{"compound": "Ag16ScAl15Se8S24", "space_group": "P1", "system": "(1-10) surface", "method": "DFT (r2SCAN)", "surface energy [J/m^2]": 0.57}